Calculated properties

r²SCAN predicts that an O vacancy with added H and F near the interface of amorphous Al2O3 on bixbyite In2O3(001) (distance from interface 1 into the amorphous Al2O3: 0.1 Å) (remark: one site in one model; shallow levels aren't counted) has a charge state q of lowest formation energy for EF from VBM to CBM of bixbyite In2O3 of 2 e.